First-principles data

- monoclinic LaYFe2CGe2 (Cm), (010) facet, film 8.0 angstroms in thickness: HSE06 mean density of states in a window of roughly ±0.2 eV centred on EF 0.284 states/eV per atom, spin polarization around the Fermi energy 35.22 %, maximum local spin moment 2.268 μ_B
- VPd3Cu2, slab cut parallel to the (101) plane, approximately 13 Å in thickness, {301}-oriented with respect to the parent tetragonal axes: HSE06 mean density of states in a window of roughly ±0.2 eV centred on EF 0.470 states/eV per atom
- NiCuTe, slab cut parallel to the (001) plane, roughly 12 angstroms thick, using the ordered phase's crystallographic axes, outermost copper atoms replaced by silver: rVV10 mean density of states in a window of roughly ±0.2 eV centred on EF 0.684 states/eV per atom
- tetragonal MoRh3Al2 (P4/mmm): WC mean density of states in a window of roughly ±0.2 eV centred on EF 0.404 states/eV per atom
- tetragonal CoGa3 (P4_2/mnm), (100) facet, film 9.3 angstroms in thickness: PBEsol mean density of states in a window of roughly ±0.2 eV centred on EF 0.555 states/eV per atom
- monoclinic Ba6NO3F2 (C2/m), (010) facet, film 5.9 angstroms in thickness: vdW-DF3-opt2 mean density of states in a window of roughly ±0.2 eV centred on EF 0.349 states/eV per atom
- monoclinic TiMo8 (C2/m), (100) facet, film 12.0 angstroms in thickness: HSE06 mean density of states in a window of roughly ±0.2 eV centred on EF 0.430 states/eV per atom
- monoclinic Ba2Pt2In (C2/c), (100) facet, film 10.1 angstroms in thickness: r2SCAN mean density of states in a window of roughly ±0.2 eV centred on EF 0.532 states/eV per atom
- trigonal Ga4NP2Sb (P3m1): SOGGA mean density of states in a window of roughly ±0.2 eV centred on EF 0.125 states/eV per atom
- hexagonal Co2Sn3 (P6_3/mmc), (0001) facet, film 12.6 angstroms in thickness: r²SCAN+rVV10 mean density of states in a window of roughly ±0.2 eV centred on EF 0.634 states/eV per atom
- tetragonal Zr2Sn (P4/nmm), (100) facet, film 6.1 angstroms in thickness: HSE06 mean density of states in a window of roughly ±0.2 eV centred on EF 0.855 states/eV per atom
- hexagonal Ti2PBi (P6_3/mmc), (11-20) facet, film 9.1 angstroms in thickness: r²SCAN+SOC mean density of states in a window of roughly ±0.2 eV centred on EF 0.562 states/eV per atom
- MgYNi2Si2 (P-3m1), (11-20) surface, 6.0 Å film: PBEsol mean density of states in a window of roughly ±0.2 eV centred on EF 0.648 states/eV per atom
- cubic TiMnFePt (F-43m), (110) facet, film 8.5 angstroms in thickness: AM05 (remark: doubtful) mean density of states in a window of roughly ±0.2 eV centred on EF 0.869 states/eV per atom, spin polarization around the Fermi energy -5.37 %, maximum local spin moment 3.546 μ_B
- tetragonal AuAg2In (I-4m2), (100) facet, film 8.3 angstroms in thickness: WC (remark: doubtful) mean density of states in a window of roughly ±0.2 eV centred on EF 0.305 states/eV per atom
- C54 TiGe2 (Fddd), (110) surface, 6.5 Å film: HSE06 mean density of states in a window of roughly ±0.2 eV centred on EF 0.384 states/eV per atom
- monoclinic Ge2SbS3 (P2_1/m), 2D sheet, number of layers: 2: HSE06 mean density of states in a window of roughly ±0.2 eV centred on EF 0.127 states/eV per atom
- monoclinic Ag2In3Sn2 (C2/m): r2SCAN (remark: doubtful) mean density of states in a window of roughly ±0.2 eV centred on EF 0.338 states/eV per atom
- orthorhombic Ti3SiO (Cmcm), (110) facet, film 9.0 angstroms in thickness: LDA mean density of states in a window of roughly ±0.2 eV centred on EF 0.769 states/eV per atom
- orthorhombic Ca2AuGa (Amm2), (110) facet, film 9.1 angstroms in thickness: r²SCAN+D3(BJ)-ATM+SOC mean density of states in a window of roughly ±0.2 eV centred on EF 0.637 states/eV per atom
- FeCoNi3 (R3m), (11-20) surface, 6.1 Å film: LDA mean density of states in a window of roughly ±0.2 eV centred on EF 1.200 states/eV per atom, spin polarization around the Fermi energy -72.35 %, maximum local spin moment 3.025 μ_B
- HfNb6Mo2, slab cut parallel to the (001) plane, roughly 9 angstroms thick, using the ordered phase's crystallographic axes, outermost niobium atoms replaced by vanadium: r2SCAN mean density of states in a window of roughly ±0.2 eV centred on EF 1.099 states/eV per atom
- monoclinic Mo2PtPd6 (C2/m), (001) facet, film 11.6 angstroms in thickness: WC mean density of states in a window of roughly ±0.2 eV centred on EF 1.157 states/eV per atom
- tetragonal BaCaSb (P4/nmm), (100) facet, film 9.9 angstroms in thickness: HSE06 mean density of states in a window of roughly ±0.2 eV centred on EF 0.759 states/eV per atom